{"formula": "GaN", "sg": "P63mc", "case": "recoiling N atom, wurtzite structure, bonded to 4 Ga, 192-atom cell at 0 K, kicked along [0.11 0.08 -0.19 -1], 10° from pointing at a bonded neighbour, on a line that passes 0.3 Å from the Ga atom 1.9 Å ahead, one trajectory after a recoil of 32.6 eV", "xc": "r2SCAN molecular dynamics", "number of surviving Ga vacancies": 0.00, "number of surviving N vacancies": 1, "number of displaced atoms remaining (interstitial, off-site or antisite)": 2, "number of atoms that replaced another atom of the same element": 0.00, "final distance of the primary recoil atom from its original lattice site [Å]": 4.1}